First-principles data

With DFT (r2SCAN), we obtain for Tl3Ga9O2S13 in P-6 a Pugh's ductility index (B/G) of 2.15, a longitudinal sound velocity of 3.65 km s⁻¹, a transverse wave speed cT of 1.95 km s⁻¹, an average speed of sound of 2.18 km s⁻¹, a θ_Debye of 231 K and a glass limit of κ_lat of 0.53 W/mK.
Calculations on Ta₅GaGe₂ (tantalum gallium germanide) in I4/mcm with DFT (r2SCAN) (remark: metallic, and in good metals electrons carry most of the heat) yield a Pugh's ductility index (B/G) of 1.68, a longitudinal sound velocity of 5.20 km s⁻¹, a transverse wave speed cT of 2.99 km s⁻¹, an average speed of sound of 3.33 km s⁻¹, a θ_Debye of 388 K and a glass limit of κ_lat of 0.96 W/mK.
With r2SCAN+rVV10, we obtain for CuPd₂Te₆ (copper palladium telluride) in P-31m (remark: metallic, and in good metals electrons carry most of the heat) a Pugh's ductility index (B/G) of 2.64, a longitudinal sound velocity of 3.56 km s⁻¹, a transverse wave speed cT of 1.78 km s⁻¹, an average speed of sound of 2.00 km s⁻¹, a θ_Debye of 206 K and a glass limit of κ_lat of 0.48 W/mK.
Calculations on MnAlO₃ (manganese aluminum oxide) in P-1 with r2SCAN+U yield a Pugh's ductility index (B/G) of 1.86, a longitudinal sound velocity of 8.89 km s⁻¹, a transverse wave speed cT of 4.97 km s⁻¹, an average speed of sound of 5.54 km s⁻¹, a θ_Debye of 781 K and a glass limit of κ_lat of 2.4 W/mK.
With r2SCAN+rVV10, we obtain for SrLaPSe in R3m a Pugh's ductility index (B/G) of 1.57, a longitudinal sound velocity of 4.76 km s⁻¹, a transverse wave speed cT of 2.80 km s⁻¹, an average speed of sound of 3.10 km s⁻¹, a θ_Debye of 300 K and a glass limit of κ_lat of 0.61 W/mK.
With DFT (r2SCAN), we obtain for SrMnCoAs₂ (strontium manganese cobalt arsenide) in I-4m2 a Pugh's ductility index (B/G) of 2.05, a longitudinal sound velocity of 3.98 km s⁻¹, a transverse wave speed cT of 2.17 km s⁻¹, an average speed of sound of 2.42 km s⁻¹, a θ_Debye of 263 K and a glass limit of κ_lat of 0.62 W/mK.
With DFT (r2SCAN), we obtain for the La-Mg-Ag compound LaMg₆Ag in R-3m (remark: metallic, and in good metals electrons carry most of the heat) a Pugh's ductility index (B/G) of 2.03, a longitudinal sound velocity of 4.47 km s⁻¹, a transverse wave speed cT of 2.44 km s⁻¹, an average speed of sound of 2.72 km s⁻¹, a θ_Debye of 280 K and a glass limit of κ_lat of 0.62 W/mK.
Calculations on CaIrPtGe₂ (calcium iridium platinum germanide) in P4/nmm with DFT (r2SCAN) (remark: metallic, and in good metals electrons carry most of the heat) yield a Pugh's ductility index (B/G) of 2.78, a longitudinal sound velocity of 4.38 km s⁻¹, a transverse wave speed cT of 2.16 km s⁻¹, an average speed of sound of 2.43 km s⁻¹, a θ_Debye of 274 K and a glass limit of κ_lat of 0.70 W/mK.
Calculations on La₄Ag₂N (lanthanum silver nitride) in C2/m with DFT (r2SCAN) (remark: metallic, and in good metals electrons carry most of the heat) yield a Pugh's ductility index (B/G) of 3.17, a longitudinal sound velocity of 3.33 km s⁻¹, a transverse wave speed cT of 1.57 km s⁻¹, an average speed of sound of 1.77 km s⁻¹, a θ_Debye of 175 K and a glass limit of κ_lat of 0.40 W/mK.
Calculations on the Sr-Sc-Bi compound Sr₃Sc₂Bi₄ in C2/m with r2SCAN+rVV10 yield a Pugh's ductility index (B/G) of 1.93, a longitudinal sound velocity of 2.76 km s⁻¹, a transverse wave speed cT of 1.53 km s⁻¹, an average speed of sound of 1.70 km s⁻¹, a θ_Debye of 155 K and a glass limit of κ_lat of 0.30 W/mK.
Calculations on BaVTeO₆ in P-31c with DFT (r2SCAN) yield a Pugh's ductility index (B/G) of 2.38, a longitudinal sound velocity of 5.47 km s⁻¹, a transverse wave speed cT of 2.84 km s⁻¹, an average speed of sound of 3.17 km s⁻¹, a θ_Debye of 384 K and a glass limit of κ_lat of 1.0 W/mK.
With DFT (r2SCAN), we obtain for ordered TiIn₀.₈Al₀.₂ in P4/mmm (remark: metallic, and in good metals electrons carry most of the heat) a Pugh's ductility index (B/G) of 1.64, a longitudinal sound velocity of 5.30 km s⁻¹, a transverse wave speed cT of 3.07 km s⁻¹, an average speed of sound of 3.41 km s⁻¹, a θ_Debye of 384 K and a glass limit of κ_lat of 0.91 W/mK.